Task: estimate the r2SCAN+rVV10 result for KLi3TiO4 in I41/a.
Answer: bulk modulus 67 GPa

Task: estimate the r2SCAN+rVV10 result for Rb3K3Sn2O3I4 in P-3m1.
Answer: net magnetic moment 0.00 μB per atom

Task: estimate the r2SCANh result for Li2MgHf2N4 in R-3m.
Answer: formation energy -1.51 eV per atom

Task: estimate the r2SCAN result for the (22-1) surface of Nd8O9Se3 in P21/m (remark: 4f levels left out).
Answer: ionization potential 4.75 eV

Task: estimate the HSEsol result for Mg5Cd24SiSe30 in C2.
Answer: calculated band gap 0.74 eV

Task: estimate the r2SCAN+rVV10 result for Li2Mo2O7 in P-1.
Answer: volume 12.6 Å³ per atom

When MnAs (kaneite, P63/mmc) is measured, the formation enthalpy is -57.3 kJ/mol (single crystal, 298.15 K).
Task: estimate the r2SCAN result for MnAs in P63/mmc.
Answer: formation energy -0.42 eV per atom

Task: estimate the r2SCAN result for TlCa3InTe4 in P4/nmm.
Answer: volume 32.4 Å³ per atom

Task: estimate the HSE06 result for Ca3V12O29(BO3) in P1 (remark: the magnetic order is undecided).
Answer: largest atomic moment 1.45 μB, magnetisation 0.09 T and lead of parallel spins over the best other order 1 meV per magnetic atom

Task: estimate the HSE06 result for Th2(CN2)N2 in P-3m1.
Answer: calculated least direct gap 3.11 eV, density 7.76 g/cm³ and energy above competing phases -175 meV/atom

Q: What does r2SCAN give for Zr2SnC MAX phase?
A: The formation energy is -0.88 eV per atom.

Q: What does r2SCAN give for Ti2Ag2Al in I4/mmm?
A: The bulk modulus is 104 GPa.

Task: estimate the r2SCAN+rVV10 result for Sr2MgO2Te in P4/mmm.
Answer: density 5.13 g/cm³, energy above competing phases 86 meV/atom and cohesive energy 4.93 eV/atom

Q: What does r2SCAN give for Ba6Sr21O26 in I4mm?
A: The shear modulus is 49 GPa and the Young's modulus is 123 GPa.

Task: estimate the r2SCAN result for Y4GaTe3 in P63/mmc.
Answer: volume 28.9 Å³ per atom

Task: estimate the r2SCAN result for the (10-10) facet of HfTi2N3 in P63/mmc.
Answer: adsorption energy of H by r2SCAN -0.99 eV

Q: What does HSE06 give for LiCa4GaAs2Te3 in P2/m?
A: The calculated least direct gap is 0.96 eV and the calculated band gap with spin-orbit coupling is 0.77 eV.

Q: What does r2SCAN give for CuOsO4 in Cmmm?
A: The shear modulus is 64 GPa and the Young's modulus is 173 GPa.

Q: What does r2SCAN+rVV10 give for Hf2ZrGe3Sb2Te in P4/nmm?
A: The volume is 21.2 Å³ per atom.

Q: What does r2SCAN give for behierite (TaBO4)?
A: The electron self-trapping energy is 0.31 eV and the depth of the self-trapped electron's level is 0.85 eV.

Q: What does r2SCAN give for the (10-10) facet of Ta2CP in P63/mmc?
A: The work function is 4.27 eV.

Q: What does r2SCAN give for the (01-15) surface of TaReO6 in R3?
A: The surface energy is 0.84 J/m².

Q: What does r2SCAN give for NaSn2(PO4)3 in R-3?
A: The formation energy is -2.27 eV per atom.

Q: What does a fit to the RPA's screening (on r2SCAN's bands) give for ZnBe3Te4 in P3m1?
A: The inverse range of the screening is 1.20 Å⁻¹.

Q: What does r2SCAN give for Ti5PtB8 in Pmmm?
A: The net magnetic moment is 0.00 μB per atom.

Task: estimate the r2SCAN+rVV10 result for interstitial Ag in SnSeS in Pnma (remark: may include the filling of a band).
Answer: binding energy of one added Ag atom -0.47 eV

Task: estimate the HSE06 result for Cu2Ta4O11 in C2/c.
Answer: formation energy -2.49 eV per atom

Task: estimate the HSE06 result for NaGdSi2N4 in Pca21.
Answer: calculated band gap 4.34 eV

Task: estimate the r2SCAN result for SrCa2Ni3Ir3 in C2/m.
Answer: bulk modulus 132 GPa

Q: What does r2SCAN give for Sr2Pd2Au15 in R-3m?
A: The density is 14.90 g/cm³, the energy above competing phases is 24 meV/atom, the cohesive energy is 3.61 eV/atom and the states at Fermi level is 0.30 per eV per atom.

Task: estimate the r2SCAN+rVV10 result for AlGeSe4 in I-42m.
Answer: density 4.41 g/cm³, energy above competing phases 90 meV/atom, cohesive energy 3.58 eV/atom and states at Fermi level 0.51 per eV per atom

Task: estimate the r2SCAN result for the (11-3) facet of Mg11V10O21 in Cm (remark: may be polar).
Answer: surface energy 1.89 J/m²